First-principles data

compound & space group & case & functional & remark & isotropic ²⁹Si hyperfine coupling a [MHz] & axial ²⁹Si hyperfine coupling b (A∥ = a + 2b) [MHz] \\
\hline
4H-SiC & P63mc & Ga on Si's site next to Sc on Si's site, 4H polytype, charge -1, spin 1/2, on the hexagonal site of Si and the quasi-cubic site of Si, about Cs symmetry, nucleus: Si with 4 C at 1.83 to 1.88 Å, 1.83 Å from the atom with the most spin, mean of 2 alike & DD-PBE0 on HSE06 geometries & the isotropic part lacks core polarization & 24.4 & 0.44 \\
diamond cubic Si & Fd-3m & Pt on Si's site next to Se on Si's site, charge 0, spin 1, about C3v symmetry, nucleus: Si with 4 Si at 2.35 to 2.36 Å, 6.0 Å from the atom with the most spin, mean of 3 alike & PBEsol on HSE06 geometries & the ground state is unsure; a mean over unlike nuclei or directions; not a gapped ground state in this method; sensitive to the k-mesh; the isotropic part lacks core polarization & -5.02 & -0.49 \\